Calculated properties

Formula  Space group  Functional  Remark  Formation energy referenced to the P63mc phases of MgSe and CaSe [meV/atom]
trigonal CaMg5Se6  P31m  DFT (PBEsol)  doubtful: the cell and its end members may not have kept one structure  31.75